First-principles data

F12HgMg3Rb2 (space group R-3m) | hybrid DFT (HSE06) | calculated band gap: 1.69 eV
GeAsSe (space group Pnna) | GW (G0W0 from r²SCAN) | calculated band gap: 2.54 eV
FrS5SiTa (space group P-1) | hybrid DFT (HSE06) | calculated band gap: 1.65 eV
Gd2PoS2 (space group P-3m1) | hybrid DFT (HSE06) | calculated band gap: 2.17 eV
FrMgAlF6 (space group Imma) | hybrid DFT (HSE06) | calculated band gap: 9.03 eV
C10H8I2N2O2Pb (space group C2/c) | r²SCAN+rVV10 | calculated band gap: 2.51 eV
Ba4Ir3O10 (space group Cmce) | DFT (r2SCAN) | calculated band gap: 0.00 eV
CsAg2HfF8 (space group C2/m) | hybrid DFT (HSE06) | calculated band gap: 1.03 eV
F7LaRb3 (space group Cm) | hybrid DFT (HSE06) | calculated band gap: 0.00 eV
InSnVF6 (space group P1) | hybrid DFT (HSE06) | calculated band gap: 3.00 eV
Gd2Cu(SeO3)4 (space group P21/c) | hybrid DFT (HSE06) | calculated band gap: 3.86 eV
Br6Cs2KYb (space group Fm-3m) | hybrid DFT (HSE06) | calculated band gap: 2.83 eV
CoRhSb6 (space group C2/m) | DFT (r2SCAN) | calculated band gap: 0.07 eV
Rb2CdGeTe4 (space group I-42m) | hybrid DFT (HSE06) | calculated band gap: 1.30 eV
Ba2ScSe5Zn (space group Cmc2_1) | hybrid DFT (HSE06) | calculated band gap: 0.00 eV
Ca2CmTaO6 (space group Pc) | hybrid DFT (HSE06) | calculated band gap: 5.41 eV